FeTa2O6 (C2/m) by hybrid DFT (HSE06) => calculated bandgap 3.46 eV
B6As5Sb (Pm) by hybrid DFT (HSE06) => calculated maximum gap around the Fermi energy 1.509 eV, calculated E_gap (HOMO-LUMO) 1.509 eV
VF3 (Pm-3m), neutral V interstitial, 32-atom cell by DFT (r2SCAN) => maximum atomic displacement in the host lattice 0.183 Å
Zr5Si3 (P-31m, no. 162) by HSEsol => near-Fermi-level density of states (DOS, window half-width ≈ 0.4 eV) 0.355 states/eV per atom
NbWS4 (Cm, no. 8), substitutional vanadium on the Nb site (site 1 of 2), 1 in every 6 substituted by DFT (r2SCAN) => near-Fermi-level density of states (DOS, window half-width ≈ 0.4 eV) 0.195 states/eV per atom, near-EF spin polarization -43.51 %, total magnetization of the cell 5.168 μ_B, maximum local spin moment 1.316 μ_B
Sr2MgAu(1 1 0) (P4/mmm, no. 123), 13.4 Å thick by DFT (LDA) (remark: doubtful: it includes the strain energy of another functional's geometry) => surface energy 0.61 J m-2
ordered NbW0.2Mo0.8 (P4/mmm, no. 123) by BEEF-vdW (remark: doubtful: it includes the strain energy of another functional's geometry) => heat of formation -0.11 eV atom⁻¹
Ca2Pd6Sb3 (P31m, no. 157) by rev-vdW-DF2 => near-Fermi-level density of states (DOS, window half-width ≈ 0.4 eV) 0.402 states/eV per atom
D019 Ni3In, substitutional Au on the Ni site, 1 in every 18 substituted by DFT (r2SCAN) (remark: doubtful) => near-EF spin polarization -37.20 %, total magnetization of the cell 3.764 μ_B
TiRu2Ni2Al3 (Cm), Mo substituting for Ti, 1 in 4 by DFT-PBEsol (remark: doubtful: it relaxed to a cell whose proportions differ from the given one's by over 8%) => substitution energy 2.13 eV
Ba2Au6Ge3 (P31m, no. 157), neutral interstitial Au, calculated in a cell of 33 atoms by DFT (r2SCAN) => near-Fermi-level density of states (DOS, window half-width ≈ 0.4 eV) 0.356 states/eV per atom
Cd8Zn6SeS13 (C2) by r2SCAN+SOC => calculated maximum gap around the Fermi energy 1.706 eV, calculated E_gap (HOMO-LUMO) 1.706 eV